Simulation summary

r2SCAN+rVV10 run on AlN(0001), with NH2 on three in four of the top Al atoms and NH3 on the rest, Al atom (bonded to 3 Cl, and to 3 N of the surface) of intact adsorbed AlCl3, coverage 1.00 per nm² (remark: the slab has an unscreened polarization field) finished: smallest bonded Al–Cl distance = 2.31 Å, longest Al-Cl bond distance = 2.32 Å, Al–N bond length to the surface = 2.05 Å, height above the topmost non-hydrogen atom of the adsorbate-free surface = 1.2 Å